DFT results

## monoclinic Cd2SSe (Cm)
PBE results
volume: 27.9 Å3/atom

## trigonal Ge3Si (P3m1), -1.5% biaxial strain in the (0001) plane
GFN1-xTB (tight binding) results
strain energy: 5.476 meV atom⁻¹
average of the two in-plane principal stresses (tension taken as positive): -2.494 GPa

## IrCoNiSi6 (I4mm)
MACE-MPA-0 (machine-learned potential) results
wavenumber of the lowest-lying optical phonon at the Brillouin zone centre (negative if imaginary): 92.01 1/cm

## monoclinic PbHgAuSb2 (Cm)
LDA results
calculated bandgap: 0.00 eV